First-principles data

We ran ωB97X-D3(BJ) on the SiF₄ + SiCl₄ → SiClF₃ + SiCl₃F ligand-exchange transition state in the gas phase (S = 0 pathway) and found that its Si-F distance (forming bond) is 1.82 Å and its Si-F Mayer bond order (forming bond) is 0.66.